Computed values

Formula; System; Theory; Length of the new Al-Br bond in the product [Å]
bare (10-10)-oriented AlN substrate; "etch step *Al + *NH2 + HBr(g) → *Al-Br + NH3(g) (HBr turning NH2 into NH3; once the site has reacted with 2 HBr), 0.93 nm² cell"; r2SCAN+rVV10; 2.48